Calculated properties

crystal  symmetry  method  result
Li2Al2Si3O10  P3121  DFT-r2SCAN  position of the strongest infrared absorption line in the range 770 to 1250 cm⁻¹ 1000 cm-1; relative contribution of the most intense infrared peak in the range 770–1250 cm⁻¹ to the total intensity of the whole spectrum 20 %; IIR of the most intense line in the range 770–1250 cm⁻¹ 2440 km/mol per formula unit; ΣI_IR/V (770–1250 cm⁻¹) 35.82 km/mol per Å³
CaHf(BO3)2  R-3  DFT-r2SCAN  position of the strongest infrared absorption line in the range 770 to 1250 cm⁻¹ 1221 cm-1; IIR of the most intense line in the range 770–1250 cm⁻¹ 6289 km/mol per formula unit; ΣI_IR/V (770–1250 cm⁻¹) 56.61 km/mol per Å³
P2TeO7  P21/c  r2SCAN+rVV10  position of the strongest infrared absorption line in the range 770 to 1250 cm⁻¹ 958 cm-1; relative contribution of the most intense infrared peak in the range 770–1250 cm⁻¹ to the total intensity of the whole spectrum 22 %; IIR of the most intense line in the range 770–1250 cm⁻¹ 2346 km/mol per formula unit; ΣI_IR/V (770–1250 cm⁻¹) 61.58 km/mol per Å³